Calculated properties

* BaPtO3 (space group Pm-3m): HSE06 average volume per atom 13.1 Å^3/atom